{"formula": "Rb4Re2O9", "sg": "P21", "xc": "r2SCAN0", "optical permittivity ε_opt": 2.47, "lowest optical phonon frequency ω_opt(Γ) [1/cm]": 8, "highest zone-centre vibrational frequency including the LO shift [1/cm]": 979}
{"formula": "SbAs7Cl20", "sg": "P1", "xc": "HSE06", "calculated lowest direct bandgap [eV]": 2.24}
{"formula": "(30-1) Sc4ZrAu5 surface", "sg": "C2/m", "xc": "r2SCAN", "workfunction [eV]": 3.73}
{"formula": "Mg2Cu", "sg": "Fddd", "xc": "r2SCAN", "density [g/cm³]": 3.50, "energy relative to the most stable decomposition products [meV/atom]": -32, "cohesive energy per atom [eV/atom]": 2.53, "D(EF) [per eV per atom]": 0.28}